At the rev-vdW-DF2//r²SCAN+rVV10 level, the reaction C2H2(g) → C2H2* (addition to dangling bonds; one C atom bonds to each site) at two neighbouring top atoms (bare C and bare C) on otherwise H-covered 4H-SiC(000-1) (lateral cell area of 0.98 nm²) (remark: not checked against measurements) shows a pre-reaction adsorption energy, negative when bound of -0.23 eV and a product energy referenced to the separated reactants of -4.57 eV.
At the HSE06-D3(BJ)//r²SCAN+rVV10 with a CCSD(T) cluster correction level, the etch step (*O)3SiH + HF(g) → (*O)3SiF + H2(g) (HF replacing H) on α-cristobalite SiO2(101) with 4.9 Si-H per nm² (1.63 nm² cell) (remark: not checked against measurements) shows an initial-state adsorption energy Ead (negative for binding) of -0.23 eV, an energy of the separated products relative to the separated reactants of -1.44 eV, a final-state energy relative to the separated reactants (products still adsorbed) of -1.51 eV and an energy required to desorb the volatile reaction product of 0.07 eV.